DFT results

Within RPBE//r2SCAN+rVV10, the reaction BuSH → C4H9S* + H* (by C-H scission; BuSH = butanethiol) on clean Ru(10-10) (simulation cell cross-section 0.92 nm²) (remark: not checked against measurements; its electronic state is in doubt; r2SCAN+rVV10's magnetism here may be an artefact) is found to have a reaction energy (from the separated reactants to the adsorbed products) of -0.52 eV.

the dissociation of COH* into CO* and H* on N-terminated ε-TaN(10-11) was studied in RPBE//rev-vdW-DF2 (remark: not checked against measurements), where its reaction energy (each species adsorbed separately) equals -0.79 eV.

Within rev-vdW-DF2, the reaction Ta((CH3)3CN)(N(CH3)2)* → Ta(N(CH3)2)* + (CH3)3CN* on Al-terminated Al3Ta(110) (remark: this method puts whole depositions too far uphill) is found to have a reaction energy (each species adsorbed separately) of 1.04 eV.

the reaction CH3CH(CH3)NC(CH3)(O)NCH(CH3)CH3* → CH3CH(CH3)NC(CH3)O* + CH3CH(CH3)N* on Cu(111) was studied in r2SCAN+rVV10//rev-vdW-DF2 (remark: not checked against measurements), where its reaction energy (each species adsorbed separately) equals -2.03 eV.

the bond-breaking step that turns adsorbed CH3N(C)CHCH2 into adsorbed CH3N(C)CHCH plus hydrogen adatom on Al/Co-terminated CoAl(110) was studied in optB88-vdW//rev-vdW-DF2 (remark: not checked against measurements; the program warned about an electronic state), where its reaction energy (each species adsorbed separately) equals -0.66 eV.

the reaction CH3CH(CH2)CH2* → CH3C(CH2)CH2* + H* on Al/Ir-terminated IrAl(110) was studied in RPBE//rev-vdW-DF2 (remark: not checked against measurements), where its reaction energy (each species adsorbed separately) equals -0.41 eV.

Within optB88-vdW//rev-vdW-DF2, the conversion of surface-bound N(CH3)2 and NH3 into surface-bound HN(CH3)2 and NH2 on W(110) (remark: not checked against measurements) is found to have a reaction energy (each species adsorbed separately) of -0.16 eV.

the reaction Mo(CH2CHCH2)Cp(CO)2* → MoCp(CO)2* + CH2CHCH2* on Mo(111) was studied in rev-vdW-DF2 (remark: this method puts whole depositions too far uphill), where its reaction energy (each species adsorbed separately) equals -1.60 eV.

Within r2SCAN+rVV10//rev-vdW-DF2, the Ti(CH3)Cl3 + H → TiCl3 + CH4 reaction with all species adsorbed on N/Ti-terminated TiN(100) (remark: this method puts whole depositions too far uphill) is found to have a reaction energy (each species adsorbed separately) of 0.14 eV.

The reaction O-Hf(NEtMe)3* + OH → O-Hf(NEtMe)2(OH)* + NEtMe (ligand's substitution by a radical; following O-H* + Hf(NEtMe)4 → O-Hf(NEtMe)3* + HNEtMe; the grafted Hf is bonded to two O of the surface) on hydroxylated HfO2 (monoclinic) (-111), 2.3 terminal + 2.3 bridging OH/nm^2 (periodic surface cell, 1.31 nm²) was studied in HSE06-D3(BJ)//r2SCAN+rVV10 (remark: not checked against measurements), where its reaction energy (from the separated reactants to the separated products) equals -1.80 eV and its reaction energy (from the separated reactants to the separated products, at the best site found) equals -1.90 eV.

the reaction Ir(acac)(CO)2* → Ir(acac)(CO)* + CO* on Ir(111) (acac: acetylacetonate) was studied in rev-vdW-DF2 (remark: this method puts whole depositions too far uphill), where its reaction energy (each species adsorbed separately) equals -0.07 eV.

Within r2SCAN on r2SCAN+rVV10 geometries, the reaction Si-N + H2 → Si-H + H-N of one molecule with one Si-N bond in amorphous SiBCN containing 8 atomic percent hydrogen (modeled as Si28B24N54C8H10) (one typical site with d(Si–N) = 1.74 Å, CN(attacked Si) = 4 N, CN(leaving N) = 1 B + 2 Si, angles at N = 116° and 121° to this bond) (remark: the same calculation in r2SCAN+rVV10 missed its lab check on reaction energies; the glass is a bond-switching model; other bonds change too; this glass's gap and easiest reactions may be those of defects; the attacked bond doesn't fully break) is found to have a reaction energy (from the free gas and the empty glass, negative if favourable) of 1.62 eV.

the reaction Zr(Cp)* → Zr* + (Cp)* on Si-terminated ZrSi2(021) (axes c < a < b) was studied in r2SCAN+rVV10//rev-vdW-DF2 (remark: this method puts whole depositions too far uphill), where its reaction energy (each species adsorbed separately) equals 1.95 eV.

Within rev-vdW-DF2, the surface reaction CH3C(CH2)NC(CH3)NCCH3* → CH3CNC(CH3)NC(CH2)CH2* + H* on the Ni-terminated δ-Ni2Si(100) surface (axes b < a < c) (remark: not checked against measurements) is found to have a reaction energy (each species adsorbed separately) of 0.35 eV.

scission of surface-bound CHCN into surface-bound CH and CN on Co(0001) was studied in r2SCAN+rVV10//rev-vdW-DF2 (remark: not checked against measurements), where its reaction energy (each species adsorbed separately) equals -0.04 eV.

Within rev-vdW-DF2//r2SCAN+rVV10, the etch step *NbCl3 + *Cl → NbCl4(g) (the Nb is an adatom, and takes Cl from the terrace) on Nb(110) with 3.3 Cl/nm² on the terrace (1.23 nm^2 surface supercell) (remark: not checked against measurements; the open-shell product is less sure) is found to have a reaction energy (to the separated products) of 5.39 eV and a desorption energy of the gaseous product of 5.23 eV.

Within rev-vdW-DF2//r2SCAN+rVV10, the reaction O-H* + O-GaEt2* → (O)2GaEt* + C2H6 (later ligand exchange; following O-H* + GaEt3 → O-GaEt2* + C2H6; the grafted Ga is bonded to one O and one OH of the surface) on amorphous SiO2 with 4.1×10¹⁴ OH/cm² (periodic surface cell, 1.45 nm²) (remark: not checked against measurements; one patch of a glass that a learned potential made) is found to have a reaction energy (to the separated products) of -0.34 eV, a reaction energy (to the adsorbed products, before desorption) of -0.54 eV and a desorption energy of the gaseous product of 0.20 eV.

Within optB88-vdW//rev-vdW-DF2, the reaction TiCpCl3* + H* → TiCpCl2* + HCl* on Al-terminated Al3Ti(110) (remark: this method puts whole depositions too far uphill) is found to have a reaction energy (each species adsorbed separately) of 0.60 eV.

Within rev-vdW-DF2, the bond-breaking step that turns adsorbed CHOH into adsorbed COH plus hydrogen adatom on Ni/Si-terminated NiSi(111) (remark: not checked against measurements) is found to have a reaction energy (each species adsorbed separately) of 0.21 eV.

Si3H8* + Br* → SiH3SiH2SiH2* + HBr* on the Si-terminated TiSi(210) surface (b < c < a) was studied in optB88-vdW//rev-vdW-DF2 (remark: not checked against measurements; an adsorbate has partly split), where its reaction energy (each species adsorbed separately) equals 1.08 eV.

CH3NHC(ads) → CH2NHC(ads) + H(ads) on the Ni(111) surface was studied in RPBE//rev-vdW-DF2 (remark: not checked against measurements), where its reaction energy (each species adsorbed separately) equals 1.04 eV.

Within HSE06-D3(BJ)//r2SCAN+rVV10, the reaction [C4H10O3P]* + Mo(PhEt)2 → [C4H10O3P]Mo(PhEt)* + PhEt (Mo(PhEt)2 = bis(ethylbenzene)molybdenum) at a full inhibitor layer of butylphosphonic acid (bound by BuPO3H2 + OH* → PC4H10O3* + H2O; 5.4 per nm²) on amorphous Al2O3 with 7.2 OH per 100 Å² of surface (simulation cell cross-section 1.11 nm²) (remark: not checked against measurements; its electronic state is in doubt; one patch of a glass that a learned potential made; the reference layer relaxed to a lower form; the separated products may be too high; the slab has a lower form) is found to have a reaction energy (from the separated reactants to the separated products) of 2.81 eV.

The reaction H* + H* → H2(g) (recombinative desorption) at the two atoms of one dimer (Si-H and Si-H) on otherwise clean Si(001)-2×1 with one Ga atom substituted at the nearest equivalent top-layer site that is not bonded to the site (periodic surface cell, 2.36 nm²) was studied in rev-vdW-DF2//r2SCAN+rVV10 (remark: not checked against measurements), where its reaction energy (to the separated products) equals 1.82 eV, its reaction energy (to the adsorbed products, before desorption) equals 1.76 eV and its desorption energy of the gaseous product equals 0.06 eV.

the reaction Mo(NH)(CO)3* → Mo(NH)(CO)2* + CO* on Mo/N-terminated β-Mo2N(001) was studied in RPBE//rev-vdW-DF2 (remark: this method puts whole depositions too far uphill), where its reaction energy (each species adsorbed separately) equals -0.08 eV.